Calculated properties

With vdW-DF, we obtain for Cr2NiAu (No. 123) (under uniaxial strain of +2.4% in the [110] direction) a net magnetic moment of 0.00 μB per atom. Calculations on Pb2SnTiO6 (No. 123) with hybrid DFT (HSE06) yield a theoretical smallest direct gap of 3.054 eV and a median energy of the optical transitions of 7.205 eV. Calculations on Ta4CO2N (No. 123) with MACE-MPA-0 (machine-learned potential) (remark: doubtful: it relaxed to a cell whose proportions differ from the given one's by over 8%; without LO-TO splitting) yield a highest zone-center phonon frequency of 535 cm⁻¹. With DFT (PBEsol), we obtain for cubic Laves phase ErAl2 (+0.8% (001) biaxial strain) (remark: doubtful) a density of states within about 0.2 eV of the Fermi level of 2.449 states/eV per atom, a spin polarisation near the Fermi level of -75.80 % and an energy relative to the unstrained cell of 0.609 meV/atom. Calculations on Cs2SnCl3Br (No. 107) with EV93 yield a theoretical smallest direct gap of 1.840 eV. As measured, CoPS (pyrite-type derivative, tetragonal) has a band gap of 0.4 eV (298 K). With mBEEF, we obtain for CoPS (Pmn21) a theoretical band gap of 0.63 eV. With PBEsol+DMFT, we obtain for TiMo5 (No. 65) a largest lasting moment of a d shell in the paramagnet of 0.037 μB, a largest instantaneous moment of a d shell of 1.752 μB and a mass enhancement of the quasiparticles of 1.100. Calculations on AuCuIn2O2Se2 (No. 115) with MACE-MPA-0 (machine-learned potential) yield a volume of 17.6 Å³ per atom.